Calculated properties

Q: What does HSE06 (relaxed in HSE06) give for a +2 charged peroxide defect (self-trapped holes) in amorphous InGaZnO4 (location: within a few Å of O (VBM site), original bonds: Zn 1.89 Å, Zn 1.98 Å, Zn 2.00 Å, Zn 2.00 Å) (remark: a learned potential made the glass; not checked against measurements, and a related check on crystals missed; one site in one model)?
A: The correlation energy U including structural relaxation is -0.67 eV.

Task: estimate the B2GP-PLYP-D3(BJ)//ωB97X-D3(BJ) result for the gas-phase dissociation SeH(NEtMe) → Se(NEtMe) + H (remark: not checked against measurements).
Answer: BDE(0 K) 2.61 eV

Q: What does PBEsol on r²SCAN geometries give for a struck Al lattice atom in Al2O3 (aluminum oxide) (structure: corundum, PKA coordination: 6 O, cell: 190 atoms, temperature: 0 K, recoil angle to a bond axis: ~3° (away from that neighbor), angle from head-on to a bonded neighbor: 14°, angle to c axis: 61°, impact parameter: 0.5 Å (O atom 1.9 Å ahead), recoil energy: 29.7 eV, one trajectory) (remark: not checked against measurements)?
A: The total formation energy of the relaxed residual defects is 10.60 eV.

Q: What does r²SCAN ΔSCF on r²SCAN+rVV10 geometries give for an O atom (in CO2; bonded to C, and to Hf of the surface; one of 2 alike) of reacted CO2 (turned into CHO3 (with OH from the slab, on Hf)) on hydroxyl-covered monoclinic HfO2(-111) with OH densities of 2.3 nm⁻² (terminal) and 2.3 nm⁻² (bridging) (θ = 0.76 nm⁻²) (remark: its lab check passed, but had no case like this; other products may be lower)?
A: The O 1s XPS peak position on a binding-energy scale zeroed at the adsorbate-free surface's vacuum level and calibrated with one measured line is 537.36 eV, the O 1s chemical shift referenced to the substrate's own O 1s line is 2.15 eV, the initial-state term of ΔE_B(O 1s) relative to the substrate line is 0.80 eV and the final-state term of ΔE_B(O 1s) relative to the substrate peak is 1.35 eV.

Q: What does GGA-PBEsol give for the solute Al on the (111) surface of Cu in Fm-3m (unreconstructed, with the A step (close-packed, with a square microfacet), on the vicinal (557) surface with terraces 12.4 Å wide, one Al per 7.6 Å of step, with Al in place of a top-layer Cu atom in the terrace's middle) (remark: converged only to about 0.04 eV)?
A: The WF shift vs. the pristine surface is 0.02 eV.

Q: What does r²SCAN give for interstitial Cl in Ir in Fm-3m (under 1 bar each of HCl and H2, if no compound forms) (remark: not checked against measurements; the small cell strains the interstitial, raising its energy)?
A: The log₁₀ solubility of Cl (Cl/host atomic ratio) at 100 °C is -130.7, the log₁₀ solubility of Cl (Cl/host atomic ratio) at 400 °C is -74.9 and the log₁₀ solubility of Cl (Cl/host atomic ratio) at 800 °C is -49.0.

Q: What does rev-vdW-DF2 give for Mo(CH3C(CH2)(CH3)N) adsorbed on Mo/Si-terminated tetragonal MoSi2(110)?
A: The d(Mo_ads–Si_surf), shortest is 2.25 Å, the shortest Mo-Mo bond length at the adsorbate/surface interface is 2.47 Å, the d(C_ads–Si_surf), shortest is 1.97 Å, the d(C_ads–Mo_surf), shortest is 2.64 Å, the d(H_ads–Mo_surf), shortest is 2.05 Å and the d(N_ads–Si_surf), shortest is 1.86 Å.

Q: What does rev-vdW-DF2 give for splitting of chemisorbed Al(C2H5)Br2 into adsorbed Al(C2H5)Br and a bromine adatom on Al-terminated Al3Ti(110) (remark: this method missed its lab check; the top lies below the separated reactants or products)?
A: The activation energy from the adsorbed reactant is 0.10 eV and the apparent activation energy relative to the gas-phase reactant is -1.83 eV.

Q: What does RPBE on rescaled rev-vdW-DF2 geometries give for a single Zr dopant replacing a host atom 4.2 Å under the Ru(0001) surface (remark: the same calculation in rev-vdW-DF2 missed its lab check on pure metals)?
A: The substitutional formation energy E_form (Zr supplied by solid zirconium, Ru removed to solid ruthenium) is -0.22 eV.

Q: What does scalar-relativistic PBE0 give for a neutral O atom interacting with a neutral K atom in vacuum (lowest potential curve found, separated-atom asymptote set to zero) (remark: not checked against measurements)?
A: The interatomic potential at 0.35 Å is 996.8 eV, the interatomic potential at 0.4 Å is 725.4 eV, the interatomic potential at 0.45 Å is 546.2 eV, the interatomic potential at 0.5 Å is 417.2 eV, the interatomic potential at 0.6 Å is 236.9 eV and the interatomic potential at 0.7 Å is 131.9 eV.

Q: What does r²SCAN+rVV10 give for the band of the scissor of GeH2 bonded to two Si (one mode per cell) at the reacting site before the step Cl* + H* → HCl(g) (with one atom from each of two neighbouring top atoms that aren't dimerised (GeH-Cl and GeH-H); each site atom also has an outer H) on (2×1) Si(001) with H termination everywhere else (in-plane cell area of 2.4 nm²)?
A: The harmonic vibrational wavenumber ν̃ is 842 cm^-1 and the harmonic wavenumber ν̃ of the deuterated analogue (D instead of H) is 599 cm^-1.

Q: What does r²SCAN+rVV10 give for polar orthorhombic (Pca21) HfO2 with Er on 6.25% of the cation sites and compensating vacancies on 1.56% of the O sites ((111) film at +2% biaxial strain, one quasi-random Hf30Er2O63 cell) (remark: not checked against measurements)?
A: The unit-cell dimension a is 5.286 Å, the unit-cell parameter b is 5.076 Å and the cell parameter c is 5.105 Å.

Q: What does r²SCAN give for wurtzite AlN with 16.7% Ca and 16.7% Hf on the cation sublattice ((0001) film, +1% biaxial strain, one Al32Ca8Hf8N48 SQS, single-domain) (remark: not checked against measurements)?
A: The C11 is 264 GPa, the C12 is 122 GPa, the C13 is 110 GPa, the C33 is 206 GPa and the C44 is 89 GPa.

Q: What does r²SCAN + Boltzmann transport with a constant relaxation time give for CaPdCd in Pnma (relaxed using the r2SCAN functional, b the shortest axis and c the longest) (remark: this method missed its lab check on Hall coefficients for a constant mean free path; a component's sign depends on the scattering that is assumed)?
A: The low-field ordinary Hall constant at 295 K for a field applied along the a direction (positive if hole-like) is 0.297 ×10⁻¹⁰ m³/C, the ordinary R_H (B ∥ b, B → 0, 295 K) is -1.34 ×10⁻¹⁰ m³/C, the ordinary Hall resistivity per unit field ρ_H/B at 295 K for weak B along c (negative for electron-like conduction) is -0.872 ×10⁻¹⁰ m³/C and the ordinary Hall effect (OHE) coefficient averaged over orientations at 295 K (weak field, negative for electrons) is -0.639 ×10⁻¹⁰ m³/C.

Task: estimate the r²SCAN result for Zn at the Σ5 (001) twist GB in fcc Rh (solute coverage of one atom per 0.72 nm²) (remark: this method missed its lab check).
Answer: segregation energy at the most stable site, relative to a substitutional site in bulk Rh (negative = favorable segregation) -0.21 eV

Q: What does RPBE//rev-vdW-DF2 give for cyclo[CH(SiH)CHCHCHCH]* → cyclo[CH(Si)CHCHCHCH]* + H* on Si-terminated RhSi(011) (MnP type, b < a < c) (remark: not checked against measurements)?
A: The reaction energy for separately adsorbed reactants and products is 0.16 eV.

Task: estimate the LDA result for Ruddlesden-Popper-type Sr2TiO4 with barium substituting for 4 of the strontium atoms in 4 formula units (lowest arrangement found, stress-free, space group P4/nmm, the ideal Ruddlesden-Popper cell's axes a ≤ b) (remark: the same calculation in r2SCAN+rVV10 missed its lab check).
Answer: soft-mode wavenumber along a 91 cm^-1, soft-mode frequency along the b axis 91 cm^-1, frequency of the c-polarised soft phonon 212 cm^-1, Δε_soft/ε_ion along a 0.16, fractional soft-mode contribution to ε_ion along b 0.16 and soft-mode share of the c-axis lattice permittivity 0.37

Q: What does r²SCAN+rVV10 give for rutile-type TiO2 with 2 substitutional La on the Ti sublattice and 1 vacancy on the O sublattice per 8-formula-unit cell (lowest-energy configuration found, (001) film under +2% biaxial strain, space group P1) (remark: not checked against measurements; the rutile cell is partly reconstructed)?
A: The E(strained) − E(stress-free) is 15.7 meV per formula unit and the mean of the two in-plane principal stresses (tension taken as positive) is 3.1 GPa.

Q: What does LAK on r²SCAN geometries give for an O atom (neighbours Ga at 1.86 Å (which has 4 O), Ga at 1.93 Å (3 O), Zn at 1.93 Å (4 O); 2.73 Å from the defect) at an O vacancy (charge +1; the missing O was bonded to 2 Ga and 1 Zn; nearest metals Ga at 1.7 Å, Zn at 2.6 Å, Zn at 3.1 Å, Ga at 3.2 Å and Zn at 3.5 Å) in a-In–Ga–Zn–O with cation ratio In:Ga:Zn = 1:3:6 (remark: not checked against measurements; a learned potential made the glass; this form is never the stable one in HSE06)?
A: The isotropic hyperfine interaction constant of the ¹⁷O nucleus is -82.0 MHz, the principal ¹⁷O hyperfine coupling constant of smallest magnitude is -74.0 MHz, the ¹⁷O HFC tensor principal value of intermediate magnitude is -74.0 MHz and the ¹⁷O hyperfine tensor eigenvalue of greatest magnitude is -98.0 MHz.

Q: What does ωB97M-V without VV10//ωB97X-D3(BJ) give for gaseous ZrCp(OH)3 (name: (cyclopentadienyl)trihydroxozirconium) (remark: not checked against measurements)?
A: The rotationally averaged electronic polarisability in the static limit is 15.2 Å³.

Task: estimate the r²SCAN+rVV10 result for atomic O adsorbed on GaN(0001), with NH2 on three in four of the top Ga atoms and NH3 on the rest (θ = 0.95 nm⁻²) (remark: the slab has an unscreened polarization field).
Answer: length of the shortest adsorbate-to-surface O-N bond 1.41 Å and shortest donor-H-to-acceptor distance in N-H···O hydrogen bonds from the surface 1.43 Å

Task: estimate the ωB97M-V/C-PCM//B3LYP-D4 result for the aqueous cleavage of the Ge-Ge bond of Ge(GeH3)(OH)2-GeH3 (a cluster model of germanium) by HF with H3O⁺ (3 further explicit waters, etchant at 1 mol/L, its parts already together, associative path) (remark: this method missed its lab check).
Answer: ΔG of the reactant complex vs. separated reactants (25 °C) 2.4 kJ mol⁻¹, ΔG‡(TS1) relative to separated reactants (Ge–F formation + 2 H transfers, 25 °C) 26.6 kJ mol⁻¹, Gibbs free energy at 25 °C of adduct intermediate Int1 referenced to the infinitely separated reactants -0.7 kJ mol⁻¹, ΔG‡ of TS2 for Ge–Ge scission with 2 H transfers at 25 °C, measured from the separated reactants 158.9 kJ mol⁻¹, free energy of intermediate 2, with the bond cleaved and a new group on the centre, relative to the isolated reactants at 25 °C 162.1 kJ mol⁻¹ and Gibbs energy ΔG of the post-reactive complex relative to the reactants at infinite separation (25 °C) -0.4 kJ mol⁻¹

Q: What does optB88-vdW//rev-vdW-DF2 give for Al(Me-amd)(CH3)2* → Al(Me-amd)(CH3)* + CH3* on the Al/Sc-terminated Al3Sc(111) surface (Me-amd: N,N'-dimethylacetamidinate) (remark: the same calculation in rev-vdW-DF2 missed its lab check)?
A: The activation energy from the adsorbed reactant is 0.59 eV and the apparent activation energy relative to the gas-phase reactant is -0.81 eV.

Q: What does scalar-relativistic r²SCAN give for a neutral Sc atom interacting with a neutral Cs atom in vacuum (energetically most favorable electronic state identified)?
A: The HOMO energy at 0.6 Å is -1.52 eV, the HOMO energy at 0.7 Å is -3.37 eV, the HOMO energy at 0.8 Å is -3.82 eV, the HOMO energy at 0.9 Å is -3.92 eV, the HOMO energy at 1 Å is -3.78 eV and the HOMO energy at 1.1 Å is -3.48 eV.

Task: estimate the RPBE result for In at the bcc Mo Σ11 (332)[1-10] symmetric tilt boundary (solute coverage of one atom per 0.93 nm²) (remark: only its sign in r2SCAN was checked against measurements).
Answer: Rice-Wang ΔW_sep per solute, most favorable free-surface site on either side of the fracture (< 0 embrittling) -1.66 eV

Task: estimate the HSE06 result for vanadium replacing Al in wurtzite aluminum nitride (in the q = +2 charge state).
Answer: vanadium–nitrogen distance for the 4 closest nitrogen neighbors 1.82 Å and V–N bond-stretching stiffness for each of the 4 N atoms closest to V 16.0 eV/Å²

Q: What does PBE0-D3(BJ) give for gaseous Fe(allyl)2?
A: The broken-symmetry (BS) singlet energy referenced to the triplet is 59.6 kJ mol⁻¹.

Task: estimate the B3LYP-D4/C-PCM with 12 explicit outer waters result for [Ru(C6H5O2)(H2O)4]²⁺ in aqueous solution (octahedral, doublet, ligand bound by 1 phenolic O and 1 phenolic OH, protonated at coordinated phenolic O; ligand, in any protonation state: catecholate).
Answer: mean bond length from Ru to the ligand's phenolic O 1.966 Å, mean bond length from Ru to the ligand's phenolic OH 2.071 Å, ⟨r(Ru–OH2)⟩ 2.072 Å, number of hydrogen bonds donated to outer-sphere water molecules 9 and number of HOH···solute hydrogen bonds from the outer waters 2

Q: What does r²SCAN + dilute-defect thermodynamics with r²SCAN vibrations give for the Al_{i} defect in Al3Zr (zirconium trialuminide) in I4/mmm (Al-Al split interstitial at an Al site, axis close to ⟨001⟩, Al3Zr-type (D0_23) structure) (remark: not checked against measurements)?
A: The lg c_d at thermal equilibrium, 400 °C, stoichiometric material, c_d per lattice site is -15.8, the log10 of the equilibrium defect concentration per lattice site at 400 °C with 0.2 at.% excess Al is -12.9 and the log10 of the equilibrium defect concentration per lattice site at 400 °C with 0.2 at.% excess Zr is -18.1.

Task: estimate the PBE0-D3(BJ) result for the gas-phase reaction Fe(C6H6)(C4H6) → Fe(C6H6) + butadiene (C4H6: butadiene) (remark: not checked against measurements; the functionals disagree widely).
Answer: ΔH_diss(298 K) of the bond 208.2 kJ mol⁻¹ and entropy of reaction, ΔS_rxn (T = 298 K, P = 1 bar) 198 J/(mol K)

Q: What does transition-state theory on r²SCAN+rVV10 give for the reaction AsH3(g) → AsH2* + H* (dissociative adsorption) at the two atoms of one dimer (bare Si and bare Si) on clean Si(001)-2×1, with one C atom just under the site (2.36 nm² cell) (remark: this method missed its lab check on barriers)?
A: The lg(k/s⁻¹), adsorbed state → TS, at 800 °C is 10.5 and the lg(k/s⁻¹), adsorbed state → TS, at 1000 °C is 10.8.

Q: What does r²SCAN+rVV10 give for the band of the antisymmetric deformation of CH3 bonded to C (mixed with the scissor of CH2 bonded to C and N; 4 modes per cell) at the reacting site after the step O-H* + O-Hf(NEtMe)3* → (O)2Hf(NEtMe)2* + HNEtMe (earlier: Hf(NEtMe)4 binds at O-H and loses NEtMe as HNEtMe) on SiO2 (amorphous, surface OH: 4.1 nm⁻²) (in-plane cell area of 1.5 nm²) (remark: not checked against measurements; one small patch, and a learned potential made the glass; the product may have lower forms)?
A: The out-of-plane IR intensity per cell is 4.7 km/mol.